Calculated properties

Formula; Symmetry; Case; Functional; Remark; HSE06 migration barrier of interstitial Cu along the lowest-energy path [eV]
Ga2 In1 N3; Cmc21; -; a search for hops corrected in HSE06 (with a learned potential, which alone relaxed some or all structures); -; 0.938
Mn2 O6 Sb1 V1; P21/c; -; a search for hops corrected in HSE06 (with a learned potential, which alone relaxed some or all structures); -; 0.699
Bi2 Mg1 Mn1 O6; R3; -; a search for hops corrected in HSE06 (with a learned potential, which alone relaxed some or all structures); -; 1.028
Gd2 O6 W1; P212121; -; a search for hops corrected in HSE06 (with a learned potential, which alone relaxed some or all structures); -; 1.55
Ca2 In2 O5; Pnma; -; HSE06 (on a learned potential's structures, which DFT didn't relax again where its forces were small, with any size correction from that potential's own relaxations, and in HSE06's lattice); -; 0.789
Ba2 O3 Pb1; P-1; ion: Cu, by: interstitial, directions: 1; a search for hops corrected in HSE06 (with a learned potential, which alone relaxed some or all structures); -; 1.476
cubic BaZrO3; Pm-3m; ion: Cu, by: interstitial, directions: 1; a search for hops corrected in HSE06 (with a learned potential, which alone relaxed some or all structures); -; 1.31
Tl2GeO3; Cmc21; -; a search for hops corrected in HSE06 (with a learned potential, which alone relaxed some or all structures); here with no correction for the supercell's size; 0.603